Simulation summary

zirconium tritelluride (P21/m) was studied in r2SCAN+rVV10, where its minimum Te–Te interatomic distance equals 2.82 Å and its first-neighbor distance r(Zr–Te) equals 2.95 Å.

Within r2SCAN+U, InV2O5 (Cmcm) is found to have a first-neighbor distance r(V–O) of 1.86 Å and a first-neighbor distance r(In–O) of 2.08 Å.